First-principles data

| Crystal | Space group | System | Method | Result |
|---|---|---|---|---|
| tetragonal aluminum orthotantalate | P-42_1m, no. 113 | - | DFT (r2SCAN) | calculated band-gap energy 3.29 eV |
| Hf3Os4Ga2 | I4/mmm | - | DFT (r2SCAN) | mass density 16.46 g/cc; energy above the lowest-energy combination of other phases -1 meV per atom; E_coh 6.96 eV atom⁻¹; DOS at the Fermi level 0.05 per eV per atom |
| CaSe | R-3m | - | DFT (r2SCAN) | G-modulus 34 GPa; modulus of elasticity 84 GPa |
| monoclinic Sn6Sb4OTe(131) surface | Cm, no. 8 | - | DFT (r2SCAN) | non-dissociative H2O adsorption energy with the r2SCAN functional -0.33 eV |
| Co5Si | P4/mmm | (113) surface | DFT (r2SCAN) | E_vac − EF 5.01 eV |
| Au7Hg | I4/mmm | (001) surface | DFT (r2SCAN) | surface formation energy 0.82 J/m² |
| tetragonal TiFe2Ni8Ga4Ge | P4/mmm, no. 123 | - | DFT (r2SCAN) | G-modulus 51 GPa; modulus of elasticity 141 GPa |
| trigonal Re10OsC3N2 | P3m1, no. 156 | - | DFT (r2SCAN) | V/N 11.6 Å^3/atom |
| tetragonal lithamide | P-42_1m, no. 113 | - | vdW-DF3-opt2 | magnetic moment per atom 0.00 μB/atom |
| tetragonal KCu2SbSe4 | I-42m, no. 121 | - | r²SCAN+rVV10 | calculated band-gap energy 0.26 eV |
| Y2Zr2O7 | Fd-3m | - | DD-r²SCANH with spin-orbit coupling | calculated band-gap energy 5.33 eV |
| orthorhombic TiNb3Re2B4 | Amm2, no. 38 | - | DFT (r2SCAN) | G-modulus 209 GPa; modulus of elasticity 506 GPa |